formula; space group; theory; result
CsRbAuH3; No. 194; r2SCAN shifted to the HSE06 gap; "refractive index at 589 nm (across c) 2.00; refractive index at 589 nm (along c) 1.87"
Hf3VS8; No. 12; r2SCAN+rVV10; "mean Bader charge (Hf) 2.22 e; mean Bader charge (V) 1.65 e; mean Bader charge (S) -1.04 e"
Ni6In2N; No. 123; r2SCAN; volume 11.9 Å³ per atom
Ba2PdHfO6; Fm-3m; r2SCAN shifted to the HSE06 gap; "refractive index at long wavelengths 2.35; electronic permittivity 5.52; refractive index at 589 nm 2.48; Abbe number 12; onset of direct absorption at 1 per μm 2.98 eV; calculated onset above band gap 0.09 eV"
TlYZnSe3; Cmcm; r2SCAN+rVV10; "mean Bader charge (Tl) 0.63 e; mean Bader charge (Y) 1.95 e; mean Bader charge (Zn) 0.70 e; mean Bader charge (Se) -1.10 e"
NH4NiGa2(PO4)3·2H2O; C2/c; r2SCAN+U; "other spins edge below the valence band top 0.14 eV; other spins edge above the conduction band bottom 0.23 eV"
Au4InSb; No. 13; r2SCAN; "electrons per atom (filled shells, Sb 5s) 1.8; band centre from the Fermi level (filled shells, Sb 5s) -9.39 eV; electrons per atom (filled shells, Sb 5p) 3.4; band centre from the Fermi level (filled shells, Sb 5p) -3.78 eV"
LiPb2InBr6; No. 146; r2SCAN+rVV10; "mean Bader basin volume (Li) 4.1 Å³; mean Bader basin volume (Pb) 25.5 Å³; mean Bader basin volume (In) 31.0 Å³; mean Bader basin volume (Br) 40.3 Å³"
Cs2CaPd3F12; No. 166; r2SCAN; "nearest neighbours (Pd–F) 2.00 Å; nearest neighbours (Ca–F) 2.25 Å; nearest neighbours (Cs–F) 3.19 Å"
Fr2LiRh3F12; R-3m; r2SCAN; "hole mass (in the ab plane) 7.9 m_e; hole mass (along c) 48 m_e"
Y2Ni4Ga3; Cmce; r2SCAN; "colour CIELAB (L*) 79; colour CIELAB (a*) 0.00; colour CIELAB (b*) 7; colour CIELAB (C*) 7"
Hf8Co3Pd; No. 21; r2SCAN; net magnetic moment 0.07 μB per atom
Ti2Mn2IrPtAl2; P-4m2; r2SCAN; "log moment slope with log volume 0.95; hydrostatic bulk modulus 180 GPa"
Ba4Ir3O10; No. 64; r2SCAN; spin polarisation of current -100 %
ScZrIrZn; No. 216; r2SCAN; volume 17.8 Å³ per atom
Rb2EuP4O12; No. 82; r2SCAN; site moments (Eu) 6.79 μB
FeTaO4; No. 12; r2SCAN+U; "electron density of states mass 6.4 m_e; effective density of conduction states at 300 K 4.1e+20 per cm³; distance to the next conduction band of its spin 0.02 eV; hole mass 4.8 m_e; hole density of states mass 7.8 m_e; effective density of valence states at 300 K 5.4e+20 per cm³"
SrIn2As2; P63/mmc; r2SCAN+rVV10; "mean Bader basin volume (Sr) 19.5 Å³; mean Bader basin volume (In) 26.6 Å³; mean Bader basin volume (As) 33.9 Å³"
WCoNiRu; No. 47; r2SCAN; "quadrupole coupling size (Ru) 23.4 MHz; highest NQR line (Ru) 6.63 MHz"
Ca4BiAsI2; No. 10; r2SCAN+rVV10 shifted to the HSE06 gap; "calculated onset above band gap 0.45 eV; onset of direct absorption at 10 per μm 2.57 eV; direct absorption at 589 nm 1.5 per μm; efficiency of an ideal solar cell 0.5 μm thick by direct absorption 21.9 %"
La2RhAgAu; P21/m; r2SCAN; "states at the Fermi level per eV per atom of its element (La 5d) 0.98; states at the Fermi level per eV per atom of its element (La 4f) 0.095; states at the Fermi level per eV per atom of its element (Rh 4d) 0.33; states at the Fermi level per eV per atom of its element (Ag 4d) 0.038; states at the Fermi level per eV per atom of its element (Au 5d) 0.054"
Ca2NiRh3Sn4; P-4m2; r2SCAN; "interband ε2 (3 eV) 6.7; interband ε2 (5 eV) 6.3"
ZrNi8; I4/mmm; r2SCAN; formation energy -0.12 eV per atom
Na2ScMoO4; No. 10; r2SCAN+U; "mean Bader charge (Na) 0.87 e; mean Bader charge (Sc) 2.05 e; mean Bader charge (Mo) 1.86 e; mean Bader charge (O) -1.41 e"
Ni2PtBi6; No. 162; r2SCAN+rVV10; "reflectance (450 nm) 69 %; reflectance (550 nm) 72 %; reflectance (633 nm) 70 %; reflectance (650 nm) 70 %"
Sc6AgIn5; No. 65; r2SCAN; largest spin moment within a sphere 0.30 μB
Sr3YIn4; No. 123; r2SCAN; "interband ε2 (3 eV) 6.4; interband ε2 (5 eV) 4.9"
Zr2Au; No. 12; r2SCAN; "unscreened plasma energy of free electrons 3.19 eV; least unscreened plasma energy over polarisations 2.95 eV; lowest plasmon 14.35 eV; sunlight absorbed by an opaque piece 40 %; daylight through a 10 nm film 18 %; width of hyperbolic range 0.00 eV"
Cs2Au2ZrTe4; No. 21; r2SCAN+rVV10; mean electron effective mass 0.58 electron masses
C20H28Na2O26Zn; No. 12; r2SCAN+rVV10; "mean Bader charge (Na) 0.91 e; mean Bader charge (Zn) 1.46 e; mean Bader charge (H) 0.57 e; mean Bader charge (C) 0.68 e; mean Bader charge (O) -1.26 e"
Pb2Bi2Se5; No. 164; HSE06; "calculated least direct gap 0.92 eV; calculated band gap with spin-orbit coupling 0.28 eV; calculated least direct gap with spin-orbit coupling 0.28 eV"
LaPuH5; No. 9; r2SCAN; "energy above hull 7 meV/atom; cohesive energy 3.35 eV/atom; density 7.81 g/cm³; formation energy with spin-orbit coupling -0.644 eV/atom"